DFT results

We ran PBEsol on BaAu₂GeTe₄ (010) [No. 23] (film thickness 7.9 Å) and found that its ionization potential is 5.14 eV.

When NaAg₂Cl₃ (100) [No. 139] (film thickness 5.8 Å) is calculated with HISS, the ionization potential is 6.74 eV.

When FrSeO₂F (010) [No. 11] (film thickness 13.2 Å) is calculated with PBEsol, the ionization potential is 6.59 eV.

When a neutral S vacancy (site 4 of 5) in a sheet of Mo3S5Te (27-atom cell) is calculated with HSEsol (remark: doubtful), the ionization potential is 5.69 eV.

When ordered Hg₀.₅Zn₀.₅Se₀.₅Te₀.₅ (100) [No. 31] (film thickness 8.5 Å) is calculated with HSE06 (remark: doubtful: this k-mesh is coarse for a metal), the ionization potential is 5.75 eV.

We ran PBEsol on Pb₂CdSeTe₂ (112̄0) [No. 156] (film thickness 8.7 Å) and found that its ionization potential is 4.84 eV.

We ran r2SCAN on AgCdInS₃ (010) [No. 8] (film thickness 8.1 Å) and found that its ionization potential is 6.03 eV.

We ran HSE06 on the (110) surface plane of cadmium polonide (CdPo) [No. 216] (film thickness 14.2 Å) and found that its ionization potential is 5.25 eV.

When a sheet of Ge2AlTaO6 is calculated with r2SCAN, the ionization potential is 6.16 eV.

We ran vdW-DF on NaTl₂CrCl₆ (112̄0) [No. 164] (film thickness 13.8 Å) and found that its ionization potential is 6.21 eV.

We ran rVV10 on a 2D sheet of ZrSn₂S₄Se₂ [No. 12] (layer count 2) and found that its ionization potential is 6.42 eV.

When CaAg₂S₂ (112̄0) [No. 164] (film thickness 10.3 Å) is calculated with LDA, the ionization potential is 5.07 eV.

We ran HISS on InAl₂NP₂ (100) [No. 119] (film thickness 7.5 Å) and found that its ionization potential is 5.45 eV.

When a sheet of PbO [P63mc] (1 layer) is calculated with rVV10, the ionization potential is 4.67 eV.

We ran HISS on CsScS₂ (112̄0) [No. 160] (film thickness 13.4 Å) and found that its ionization potential is 4.59 eV.

We ran PBEsol on the (110) surface of CdSnO2 [P21/m] (8.3 Å film) and found that its ionization potential is 4.92 eV.